Simulation summary

Formula & System & Theory & Remark & Result \\
\hline
p(2×2) asymmetric-dimer reconstruction of clean Si(100) & surface Si atom (bonded to 3 Si, and to As of the adsorbate; 0.5 Å below the adsorbate-free surface's top heavy atom) beside intact adsorbed AsH3, 0.85 nm⁻² coverage & PBEsol ΔSCF on r2SCAN+rVV10 geometries & its lab check passed, but had no case like this; at best metastable, as a reacted form is lower & BE(Si 2p3/2) relative to E$_{vac}$ of the surface prior to adsorption (single-line experimental calibration) 104.94 eV; Si 2p3/2 binding energy shift relative to the substrate peak 0.60 eV \\
silylated SiO$_{2}$ (α-cristobalite, (101) face) with 2.4 –OSi(CH₃)₃ and 2.4 residual OH per nm² & surface Si atom (bonded to O and 2 C, and to O of the adsorbate; 1.2 Å below the adsorbate-free surface's top heavy atom) beside reacted butanal (turned into C5H11O (with CH3 from the slab, on Si)), 0.61 nm⁻² coverage & r2SCAN ΔSCF on r2SCAN+rVV10 geometries & its lab check passed, but had no case like this; one of several forms of this termination; other products may be lower & BE(Si 2p3/2) relative to E$_{vac}$ of the surface prior to adsorption (single-line experimental calibration) 106.25 eV; Si 2p3/2 binding energy shift relative to the substrate peak -1.60 eV; initial-state contribution to the Si 2p3/2 core-level shift relative to the substrate peak -1.40 eV; Si 2p3/2 core-level shift from the substrate line (final-state part only) -0.20 eV \\